Computed values

When the reaction [C5HF6O2]* + MoO2Cl2 → Cl* + [C5HF6O2]MoO2Cl at a full inhibitor layer of hexafluoroacetylacetone (enol) (bound by Hhfac + NH2* → C5HO2F6* + NH3; 1.7 per nm²) on amorphous Si3N4 with 4.3 NH2 and 4.3 NH per nm² (1.16 nm² cell, gas at 10 Pa) is calculated with transition-state theory on optB88-vdW//r2SCAN+rVV10 (remark: not checked against measurements; its edge-sharing tetrahedra may be unusually reactive; one patch of a glass that a learned potential made; the slab has a lower form; with estimated vibrations), the decadic logarithm of the rate coefficient in s⁻¹ for reaction out of the adsorbed state at 400 °C is -1.0.
We ran transition-state theory on rev-vdW-DF2//r2SCAN+rVV10 on the reaction BuCCH → C6H10* (in which its C bonds to the surface's N; BuCCH = 1-hexyne) on bare TiN(100) (1.16 nm² cell, gas at 10 Pa) (remark: this method missed its lab check on sticking probabilities; with estimated vibrations) and found that its decadic logarithm of the rate coefficient in s⁻¹ for reaction out of the adsorbed state at 250 °C is 6.3.
We ran transition-state theory on optB88-vdW//r2SCAN+rVV10 on the reaction Mo(CO)6 → Mo(CO)5* + CO at a full inhibitor layer of acetylacetone (enol) (bound by Hacac + OH* → C5H7O2* + H2O; 3.6 per nm²) on amorphous Al2O3 with 7.2 OH per nm² (1.11 nm² cell, gas at 10 Pa) (remark: not checked against measurements; a surface atom is drawn up, over an unknown barrier; an unconfirmed saddle; one patch of a glass that a learned potential made; the slab has a lower form; with estimated vibrations) and found that its decadic logarithm of the rate coefficient in s⁻¹ for reaction out of the adsorbed state at 250 °C is -4.7.
We ran transition-state theory on rev-vdW-DF2//r2SCAN+rVV10 on the reaction Hf(NMe2)4 → Hf(NMe2)3* + NMe2* (Hf(NMe2)4 = tetrakis(dimethylamido)hafnium) at a full inhibitor layer of butylphosphonic acid (bound by BuPO3H2 → PC4H10O3* + ½ H2; 5.7 per nm²) on clean Ru(0001) (at a gas pressure of 10 Pa, in a 1.57 nm² simulation cell) (remark: not checked against measurements; a structure isn't fully relaxed; a surface atom is drawn up, over an unknown barrier; from a constrained structure, not a true saddle; the reference layer relaxed to a lower form; with estimated vibrations) and found that its decadic logarithm of the rate coefficient in s⁻¹ for reaction out of the adsorbed state at 250 °C is -51.4.
We ran transition-state theory on rev-vdW-DF2//r2SCAN+rVV10 on the reaction [C2H5S]* + Hf(NMe2)4 → NMe2* + [C2H5S]Hf(NMe2)3 (Hf(NMe2)4 = tetrakis(dimethylamido)hafnium) at a full inhibitor layer of diethyl sulfide (bound by Et2S → C2H5S* + C2H5*; 2.7 per nm²) on clean W(110) (at a gas pressure of 10 Pa, in a 1.48 nm² simulation cell) (remark: not checked against measurements; from a constrained structure, not a true saddle; the constraint may raise the top; with estimated vibrations) and found that its decadic logarithm of the rate coefficient in s⁻¹ for reaction out of the adsorbed state at 250 °C is -11.8.
When the reaction O-[C4H12NSi]* + Hf(NO3)4 → O-Hf(NO3)3* + [C4H12NSi]NO3 at a full inhibitor layer of bis(dimethylamino)dimethylsilane (bound by SiMe2(NMe2)2 + H* → SiC4H12N* + C2H7N; 2.1 per nm²) on amorphous SiO2 with 4.1 OH per nm² (1.45 nm² cell, gas at 10 Pa) is calculated with transition-state theory on optB88-vdW//r2SCAN+rVV10 (remark: not checked against measurements; one patch of a glass that a learned potential made; the slab has a lower form; with estimated vibrations), the decadic logarithm of the rate coefficient in s⁻¹ for reaction out of the adsorbed state at 250 °C is -10.6.
We ran transition-state theory on optB88-vdW//r2SCAN+rVV10 on the reaction Mo(NtBu)2(NMe2)2 → Mo(NtBu)(NMe2)2* + NtBu* (Mo(NtBu)2(NMe2)2 = bis(tert-butylimido)bis(dimethylamido)molybdenum) at a full inhibitor layer of butanethiol (bound by BuSH → C4H9S* + ½ H2; 5.9 per nm²), less one molecule per cell, on clean Mo(110) (at a gas pressure of 10 Pa, in a 1.54 nm² simulation cell) (remark: not checked against measurements; a surface atom is drawn up, over an unknown barrier; from a constrained structure, not a true saddle; its electronic state is in doubt; with estimated vibrations) and found that its decadic logarithm of the rate coefficient in s⁻¹ for reaction out of the adsorbed state at 250 °C is -50.9.
We ran transition-state theory on rev-vdW-DF2//r2SCAN+rVV10 on the reaction Ru(tmm)(CO)3 → Ru(tmm)(CO)2* + CO* (Ru(tmm)(CO)3 = tricarbonyl(trimethylenemethane)ruthenium) at a full inhibitor layer of aniline (bound by aniline → C6H6N* + ½ H2; 5.4 per nm²), less one molecule per cell, on clean Cu(111) (at a gas pressure of 10 Pa, in a 1.48 nm² simulation cell) (remark: not checked against measurements; a surface atom is drawn up, over an unknown barrier; from a constrained structure, not a true saddle; with estimated vibrations) and found that its decadic logarithm of the rate coefficient in s⁻¹ for reaction out of the adsorbed state at 250 °C is -16.8.
We ran transition-state theory on optB88-vdW//r2SCAN+rVV10 on the reaction C4H12NSi* + H2O → C4H13NOSi + H* at a full inhibitor layer of bis(dimethylamino)dimethylsilane (bound by SiMe2(NMe2)2 + H* → SiC4H12N* + C2H7N; 1.7 per nm²) on amorphous HfO2 film surface with an areal OH density of 6.7/nm² (at a gas pressure of 10 Pa, in a 1.19 nm² simulation cell) (remark: r2SCAN+rVV10 missed its lab check on layers' densities and losses; one patch of a glass that a learned potential made; the saddle covers only part of the step; with estimated vibrations) and found that its decadic logarithm of the rate coefficient in s⁻¹ for reaction out of the adsorbed state at 250 °C is -2.3.
We ran transition-state theory on ωB97M-V//r2SCAN+rVV10 on the reaction C3H9Si* + H2O → C3H10OSi + H* at a full inhibitor layer of (dimethylamino)trimethylsilane (bound by SiMe3(NMe2) + H* → SiC3H9* + C2H7N; 2.7 per nm²) on amorphous MoO3 with 4.1 OH per nm² (a model of molybdenum's native oxide) (1.46 nm² cell, gas at 10 Pa) (remark: r2SCAN+rVV10 missed its lab check on layers' densities and losses; an approximate top, which may be no true saddle; one patch of a glass that a learned potential made; with estimated vibrations) and found that its decadic logarithm of the rate coefficient in s⁻¹ for reaction out of the adsorbed state at 250 °C is 0.3.
When the reaction Mo(CO)5* + H2 → Mo(CO)4(H2)* + CO on hydroxylated monoclinic ZrO2(-111), with 4.5 bridging OH per nm², carrying the product of Mo(CO)6 → Mo(CO)5* + CO (1.33 nm² cell, gas at 10 Pa) is calculated with transition-state theory on HSE06-D3(BJ)//r2SCAN+rVV10 (remark: not checked against measurements; the ligand could probably leave far faster unaided), the decadic logarithm of the rate coefficient in s⁻¹ for reaction out of the adsorbed state at 250 °C is 3.4.
We ran transition-state theory on HSE06-D3(BJ)//r2SCAN+rVV10 on the reaction O-[C3H9Si]* + HfCl4 → O-HfCl3* + [C3H9Si]Cl at a full inhibitor layer of (dimethylamino)trimethylsilane (bound by SiMe3(NMe2) + H* → SiC3H9* + C2H7N; 3.9 per nm²), less one molecule per cell, on amorphous Ta2O5 film surface with an areal OH density of 4.7/nm² (at a gas pressure of 10 Pa, in a 1.27 nm² simulation cell) (remark: not checked against measurements; one patch of a glass that a learned potential made; the slab has a lower form; with estimated vibrations) and found that its decadic logarithm of the rate coefficient in s⁻¹ for reaction out of the adsorbed state at 250 °C is -7.7.
We ran transition-state theory on rev-vdW-DF2//r2SCAN+rVV10 on the reaction [C5H13O2Si]* + Ru(tmm)(CO)3 → [C5H13O2Si]Ru(tmm)(CO)2* + CO (Ru(tmm)(CO)3 = tricarbonyl(trimethylenemethane)ruthenium) at a full inhibitor layer of trimethoxy(propyl)silane (bound by Si(nPr)(OMe)3 + H* → SiC5H13O2* + CH4O; 2.0 per nm²), less one molecule per cell, on amorphous TiO2 film surface with an areal OH density of 4.1/nm² (at a gas pressure of 10 Pa, in a 1.46 nm² simulation cell) (remark: not checked against measurements; one patch of a glass that a learned potential made; with estimated vibrations) and found that its decadic logarithm of the rate coefficient in s⁻¹ for reaction out of the adsorbed state at 250 °C is -7.1.
We ran transition-state theory on rev-vdW-DF2//r2SCAN+rVV10 on the reaction Hf(NMe2)4 → Hf(NMe2)3* + NMe2* (Hf(NMe2)4 = tetrakis(dimethylamido)hafnium) at a full inhibitor layer of acetic acid (bound by AcOH → C2H3O2* + ½ H2; 6.8 per nm²) on bare Co(0001) (1.47 nm² cell, gas at 10 Pa) (remark: not checked against measurements; a structure isn't fully relaxed; from a constrained structure, not a true saddle; the inhibitors move aside, over an unknown barrier; with estimated vibrations) and found that its decadic logarithm of the rate coefficient in s⁻¹ for reaction out of the adsorbed state at 250 °C is -25.2.
We ran transition-state theory on optB88-vdW//r2SCAN+rVV10 on the reaction [C5H7O2]* + Ru(EtCp)2 → EtCp* + [C5H7O2]Ru(EtCp)* (Ru(EtCp)2 = bis(ethylcyclopentadienyl)ruthenium) at a full inhibitor layer of acetylacetone (enol) (bound by Hacac + OH* → C5H7O2* + H2O; 2.8 per nm²) on Cu2O(100) with 5.6 bridging OH per nm² (a model of copper's native oxide) (1.43 nm² cell, gas at 10 Pa) (remark: not checked against measurements; from a constrained structure, not a true saddle; the constraint may raise the top; with estimated vibrations) and found that its decadic logarithm of the rate coefficient in s⁻¹ for reaction out of the adsorbed state at 250 °C is -17.4.